* monoclinic CaLa2RuO6 [P2_1/c]: DFT-r2SCAN electron mass 7° off the a-axis 7.9 m₀, effective electron mass in the b direction 9.1 m₀, electron m* at 7° relative to the a–b plane normal 16 m₀